gas-phase dissociative electron attachment e⁻ + PdCpH → PdH⁻ + Cp by ωB97M-V//ωB97X-D3(BJ) (remark: not checked against measurements) => thermochemical threshold energy at 0 K 0.90 eV
gas-phase dissociative electron attachment e⁻ + ScH(iPr)2 → Sc(iPr)2⁻ (rearranged) + H by B2GP-PLYP-D3(BJ)//ωB97X-D3(BJ) (remark: not checked against measurements) => thermochemical threshold energy at 0 K 2.48 eV